Simulation summary

At the DFT (r2SCAN) level, the (100) surface plane of orthorhombic Y₄SeSTe₄ in No. 44 (4.4-Å-thick slab) (remark: doubtful: it includes the strain energy of another functional's geometry) shows a surface energy σ of 0.59 J m-2.